{"formula": "aqueous-phase silicon–oxygen bond cleavage by HF with participation of H3O⁺ in hydrogen silsesquioxane modeled as the SiH3–OSiH3 cluster", "case": "3 more waters included explicitly, 1 mol dm⁻³ etchant with its components already associated, proceeds associatively", "xc": "LC-ωPBE-D3(BJ)/SMD//B3LYP-D4", "remark": "this method missed its lab check; the change with temperature is unreliable", "common logarithm of the transition-state theory (TST) rate per bond per second with 1 molar pre-associated etchant at 80 °C": 3.2}
{"formula": "low-density amorphous InGaZnO4 (4.75 g/cm³)", "case": "O atom (bonded to 2 In and 1 Ga at 1.84 to 2.13 Å), pristine structure from quench run 4", "xc": "r2SCAN meta-GGA", "remark": "such values missed their lab check; a learned potential made the glass", "¹⁷O NMR quadrupolar coupling parameter C_Q [MHz]": 4.50, "quadrupolar asymmetry": 0.45}
{"formula": "gas-phase reaction Hf(OiPr)4 + NH3 → Hf(NH2)(OiPr)3 + iPrOH", "xc": "r²SCAN-D4//PBE0-D3(BJ)", "remark": "not checked against measurements; the saddle lies below the separated products; the barrier from the reactants' complex may be much higher", "HTS − ΣH(separated reactants) at 298 K, one step [kJ mol⁻¹]": 30.9}
{"formula": "bare TiN(100) surface", "case": "reaction RuCp2 → C10H9Ru* + H* (by C-H scission, on the surface's metal atoms; RuCp2 = bis(cyclopentadienyl)ruthenium), in-plane cell area 1.16 nm², pressure of the gas 10 Pa", "xc": "transition-state theory on r²SCAN+rVV10", "remark": "this method missed its lab check on sticking probabilities", "Arrhenius activation energy for reaction from the adsorbed state (250 °C) [eV]": 1.35, "log10 of the first-order pre-exponential factor for reaction of the adsorbed species in s⁻¹ at 250 °C": 12.4, "base-10 logarithm of the unimolecular rate constant from the adsorbed state in s⁻¹ at 250 °C": -0.6, "log10 of the reactive sticking probability at 250 °C": -10.2}
{"formula": "amorphous SiO2 of ordinary density, built by bond switching", "case": "one N2 molecule, at one cell's lowest site, centred 3.06 Å from the nearest atom of the undisturbed glass, closest contact N to O 2.94 Å, at rest", "xc": "r²SCAN+rVV10", "remark": "the glass is a bond-switching model", "harmonic vibrational frequency of the guest's highest mode with the glass atoms frozen [cm^-1]": 2490, "2nd highest harmonic frequency of the guest (host atoms fixed) [cm^-1]": 150, "3rd highest harmonic frequency from the guest-only partial Hessian [cm^-1]": 120, "harmonic vibrational frequency of the guest's 4th highest mode with the glass atoms frozen [cm^-1]": 100, "harmonic vibrational frequency of the guest's 5th highest mode with the glass atoms frozen [cm^-1]": 90, "harmonic vibrational frequency of the guest's 6th highest mode with the glass atoms frozen [cm^-1]": 40}
{"formula": "the reaction Al(Me-amd)* → Al* + Me-amd* on Ru(10-15)", "case": "Me-amd: N,N'-dimethylacetamidinate", "xc": "r²SCAN+rVV10//rev-vdW-DF2", "remark": "this method puts whole depositions too far uphill", "reaction energy relative to isolated adsorbed species, without coadsorbate interactions [eV]": -0.33}
{"formula": "P42/nmc tetragonal HfO2, Eu on 12.5% of cation sites, compensating O vacancies on 3.12% of O sites", "case": "zero stress, one Hf28Eu4O62 special quasirandom structure (SQS)", "xc": "r2SCAN meta-GGA", "remark": "not checked against measurements; the tetragonal cell is distorted, and is tetragonal only on average", "shortest pseudocubic lattice parameter [angstrom]": 5.137, "median of the three pseudocubic lattice parameters [angstrom]": 5.138, "longest pseudocubic axis [angstrom]": 5.158}
{"formula": "gas-phase dissociative ionization e⁻ + Te(OH)(OiPr) → Te(OiPr) + OH⁺ + 2 e⁻", "xc": "r²SCAN-D4//ωB97X-D3(BJ)", "remark": "not checked against measurements", "0 K thermochemical threshold energy [eV]": 15.76}
{"formula": "near-interface oxygen vacancy in a-ZrO2/a-Al2O3", "case": "a-ZrO2, 4.2 Å from interface 1, 3-Zr-bonded site, EF at a-ZrO2 VBM, chemical potential from the O2 molecule", "xc": "HISS", "remark": "one site in one model; not checked against measurements", "E_f (q = +1) [eV]": 1.60, "E_f (q = 0) [eV]": 6.56, "E_f (q = -1) [eV]": 11.92, "E_f (q = -2) [eV]": 17.46}
{"formula": "anatase cell of 8 TiO2 units in which scandium replaces 2 of the titanium atoms and fluorine replaces 2 of the oxygen atoms", "case": "lowest-energy configuration found, relaxed to zero stress, space group C2/m, parent anatase axes with a ≤ b", "xc": "r²SCAN+rVV10", "remark": "not checked against measurements; from finite fields, so perhaps 2-3% low", "ε∞,aa": 4.80, "ε∞ (E ∥ b)": 5.22, "c-axis electronic dielectric constant": 4.51}
{"formula": "wurtzite GaN alloyed with Be and Zr at 8.33% and 8.33% of the cation sites, respectively", "case": "zero stress, one Ga40Be4Zr4N48 special quasirandom structure (SQS)", "xc": "r²SCAN+rVV10", "crystal density [g cm⁻³]": 5.894, "effective polar-mode frequency perpendicular to the c-axis [cm^-1]": 542, "c-axis effective polar phonon wavenumber [cm^-1]": 491}
{"formula": "(0001)-oriented β-Si3N4 with 6.0 NH2 and 6.0 NH surface species per nm²", "case": "band of the antisymmetric Mo-F stretch of F bonded to Mo (2 modes per cell) at the reacting site after the step N-MoF5* + N2H4 → N-MoF4(NHNH2)* + HF (earlier: MoF6 binds at N-H and loses F as HF; one surface proton had also moved), simulation cell of 1.5 nm²", "xc": "DFT (PBEsol)", "remark": "the product may have lower forms", "mean bond distance of the stretching bonds [angstrom]": 1.961}
{"formula": "hexagonal La2O3", "sg": "P-3m1", "case": "substitutional Mn on the La site (Mn_{La}), overall spin moment 2 μB when the defect charge is +4, 1 μB when it is +3", "xc": "r2SCAN meta-GGA", "remark": "the spin is unsure; may be a broken-symmetry spin state; one charge would lose its carrier to a band; such energies were too low in their lab check", "vertical emission energy for radiative capture of an electron by the defect in charge state +4 [eV]": 3.83}
{"formula": "gaseous Si(NsBu2)", "case": "name: (di-sec-butylamido)silicon", "xc": "ωB97M-V without VV10//ωB97X-D3(BJ)", "permanent dipole moment [D]": 2.30}
{"formula": "CH3O-covered Al-terminated RuAl(100)", "case": "A = 1.07 nm²", "xc": "rev-vdW-DF2", "Φ at 7.4 adsorbates per nm² [eV]": 3.40, "q_Bader per adsorbate (average, 7.4 nm⁻²) [e]": -0.89, "Φ at 8.4 adsorbates per nm² [eV]": 3.35, "q_Bader per adsorbate (average, 8.4 nm⁻²) [e]": -0.88, "Φ at 11.2 adsorbates per nm² [eV]": 3.55, "q_Bader per adsorbate (average, 11.2 nm⁻²) [e]": -0.85}
{"formula": "gaseous MoO2(OH)", "case": "name: hydroxodioxomolybdenum", "xc": "binary-encounter-Bethe (BEB) theory on Hartree-Fock orbitals with an ωB97M-V threshold", "remark": "not checked against measurements; Hartree-Fock's electronic state may differ from DFT's", "total ionisation cross section σ_ion for 70 eV electrons [Å²]": 7.82, "total ionisation cross section σ_ion for 100 eV electrons [Å²]": 8.09, "total ionisation cross section σ_ion for 200 eV electrons [Å²]": 7.04, "total ionisation cross section σ_ion for 500 eV electrons [Å²]": 4.46, "total ionisation cross section σ_ion for 1000 eV electrons [Å²]": 2.78}